{"compound": "CaSnC₂O₆", "space_group": "Pbca", "method": "r2SCAN", "average volume per atom [A^3/atom]": 12.8}
{"compound": "Zn₃PtPdIrCoCr", "space_group": "P4mm", "method": "r2SCAN", "average volume per atom [A^3/atom]": 13.3}